the I_Al defect 4.9 Å beneath the Al/Sc-terminated (111) surface of Al₃Sc was studied in r2SCAN+rVV10 on rescaled rev-vdW-DF2 geometries (remark: the same calculation in rev-vdW-DF2 missed its lab check on pure metals), where its I-for-Al substitutional energy with μ(I) = E(HI, gas) − ½E(H₂, gas) and μ(Al) = E(solid Al) per atom equals 2.30 eV.

4L-MoSe₂ in the AbA-BcB-AbA-BcB configuration (sites lettered from the bottom, anions in capitals) was studied in HSE06 on r2SCAN+rVV10 geometries (remark: not checked against measurements), where its Γ-point valence band edge referenced to the upper vacuum level equals -5.465 eV, its layer-resolved VBM weight (layer 1, numbered bottom to top) equals 10 %, its layer-resolved VBM weight (layer 2, numbered bottom to top) equals 44 %, its layer-resolved VBM weight (layer 3, numbered bottom to top) equals 37 %, its layer-resolved VBM weight (layer 4, numbered bottom to top) equals 9 % and its CBM at 0.56 of Γ→K vs. vacuum (top surface) equals -3.913 eV.

The H–Sc complex (Hᵢ–Sc_Ga) in wurtzite GaN in No. 186 (charge -1, Cs symmetry, local vibrational mode: the 2nd highest of 4) was studied in r2SCAN, where its harmonic vibrational frequency equals 1372 cm^-1 and its harmonic frequency with the defect's H replaced by D equals 996 cm^-1.

Within r2SCAN+rVV10//rev-vdW-DF2, the reaction of adsorbed ZnI with adsorbed H to form adsorbed Zn and adsorbed HI on Cu(111) (remark: the same calculation in rev-vdW-DF2 missed its lab check; a lower minimum lies just before the saddle; only an estimate, as no saddle converged) is found to have a reaction barrier referenced to the separately adsorbed reactants of 1.77 eV.